Computed values

Crystal & Space group & Method & Result \\
\hline
Mg₃Ni₂In₇ & Cmmm & DFT-r2SCAN & resistivity times mean free path along worst axis 13.4 ×10⁻¹⁶ Ω m² \\
MgMn₂(BO₃)₂ & R3̄ & r2SCAN+U & mean Bader charge (Mg) 1.77 e; mean Bader charge (Mn) 1.52 e; mean Bader charge (B) 2.41 e; mean Bader charge (O) -1.61 e \\
Ca3Pt2Zn4 & C2/m & DFT-r2SCAN & mean Bader charge (Ca) 1.39 e; mean Bader charge (Pt) -1.58 e; mean Bader charge (Zn) -0.25 e \\
Pd6GeSb & P4/mmm & DFT-r2SCAN & interband ε2 (0.5 eV) 39; interband ε2 (0.75 eV) 17; interband ε2 (1 eV) 22; interband ε2 (1.25 eV) 29; interband ε2 (1.5 eV) 51; interband ε2 (2 eV) 40 \\
Ba₃Pd₂Ag & R3̄c & DFT-r2SCAN & mean Bader charge (Ba) 1.10 e; mean Bader charge (Pd) -1.21 e; mean Bader charge (Ag) -0.89 e \\
Li₃PaI₂Cl₆ & C2/m & r2SCAN+rVV10 & volume 27.0 Å³ per atom \\
Ba₅Sb₂P & C2/c & r2SCAN+rVV10 & electrons per atom (filled shells, Ba 5p) 6.0; band centre from the Fermi level (filled shells, Ba 5p) -14.33 eV; electrons per atom (filled shells, Sb 5s) 1.8; band centre from the Fermi level (filled shells, Sb 5s) -8.76 eV; electrons per atom (filled shells, Sb 5p) 4.9; band centre from the Fermi level (filled shells, Sb 5p) -1.98 eV \\
Sr₂ZrNbO₆ & P4/mmm & DFT-r2SCAN & nearest neighbours (Nb–O) 2.01 Å; nearest neighbours (Zr–O) 2.05 Å; nearest neighbours (Sr–O) 2.88 Å \\